[r2SCAN+D3(BJ)] Zr2SeTe3 (Pm): formation energy = -1.18 eV/atom
[LDA] Sc3Cu3SeS5 (P31m) (remark: doubtful: it includes the strain energy of another functional's geometry): formation energy = -1.35 eV/atom
[MACE-MPA-0 (machine-learned potential)] RhTaO4 (P2/c): formation energy = -2.05 eV/atom
[r2SCAN] AuCu2NiSn2 (C2/m): formation energy = -0.06 eV/atom
[BEEF-vdW] TaCoTe2 (P2_1/c), 2D sheet, 1-layer (remark: doubtful: it includes the strain energy of another functional's geometry): formation energy = -0.23 eV/atom
[PET-OMat-S (machine-learned potential)] MnFe2Al3 (P4/mmm): formation energy = -0.32 eV/atom
[PET-MAD-S 1.6+D3(BJ) (machine-learned potential)] Ca2Sn2SeS3 (I4/mmm): formation energy = -1.48 eV/atom
[LDA] Sr2Pt2Pd2P3 (I-4m2) (remark: doubtful: it includes the strain energy of another functional's geometry): formation energy = -1.01 eV/atom
[r2SCAN+rVV10] WSi2O6 (C2/c) (remark: doubtful: it includes the strain energy of another functional's geometry): formation energy = -2.64 eV/atom
[optB88-vdW] Cu2Sb2S5 (C2/m) (remark: doubtful: it includes the strain energy of another functional's geometry): formation energy = -0.25 eV/atom
[MACE-MPA-0 (machine-learned potential)] Al3SbAs2 (Cmcm): formation energy = -0.14 eV/atom
[LAK] Mg6TeSe5 (C2/m): formation energy = -1.21 eV/atom
[r2SCAN] SrPdNiZn (R3m): formation energy = -0.37 eV/atom
[PBEsol] LaNi2Ga5 (Immm): formation energy = -0.57 eV/atom
[OFR2] Y3IrCu2Al3 (P-62m): formation energy = -0.62 eV/atom
[LDA] Ge8S3Se3Te2 (Cm) (remark: doubtful: it includes the strain energy of another functional's geometry): formation energy = -0.19 eV/atom